DFT results

Q: What does hybrid DFT (HSE06) give for O_3c vacancy with one Sc neighbor in HfO2 under Δμ(O) = −2.6 eV?
A: The relaxation energy of the first electron is 1.18 eV, the optical depth of the first electron is 2.92 eV and the binding energy is 0.913 eV.